We ran DFT (r2SCAN) on orthorhombic InScBa₂O₅ (space group Ima2, No. 46) and found that its mean atomic volume is 16.8 Å³/atom.